[LAK] GeSi3 [P3m1], Ga_Si (next to 1 Ge and 3 Si), 1 in 27 (remark: doubtful: it includes the strain energy of another functional's geometry): substitution energy E_sub = 0.54 eV
[PET-OMAD-S (machine-learned potential)] ScGe2SbSe5, Cd_Sb in a sheet, 1 in 4: substitution energy E_sub = -0.74 eV
[DFT-LDA] metallic rhodium, Pt_Rh, 1 in 27 (remark: doubtful: it includes the strain energy of another functional's geometry): substitution energy E_sub = -0.06 eV
[PW91] B1 caesium chloride, Se_Cl, 1 in 16 (remark: doubtful: it includes the strain energy of another functional's geometry): substitution energy E_sub = 3.29 eV